Calculated properties

We ran r2SCAN+U on Co6OF11 (Amm2, #38) and found that its energy above hull is 27 meV/atom and its density is 4.66 g/cm³.